How well do first-principles methods describe Ba2GeO4 (Pnma)?

Density. Calculations give 5.724 g/cm³ with HSE, 5.79 g/cm³ with r2SCANh and 4.95 g/cm³ with r²SCAN. Experiment gives 5.71 g/cm³ (orthorhombic).